Computed values

We ran r2SCAN+rVV10 on an isolated Ni adatom on Pt(111) (unreacted with the surface) (remark: this method missed its lab check; the program warned about an electronic state) and found that its adatom adsorption energy vs. free atom, sign chosen so that positive means bound is 4.18 eV.